HSE06 hybrid DFT run on intermetallic Ta5Cr (space group Cmmm), (100) surface, thickness t = 9.2 Å finished: work function φ = 4.86 eV